Simulation summary

Within r2SCAN, NaHg2AlO4 (P2/c) is found to have a formation energy of -1.55 eV per atom. Within HSE06, Zn$_2$SiSe$_4$ (I-42m) is found to have a formation energy of -0.71 eV per atom.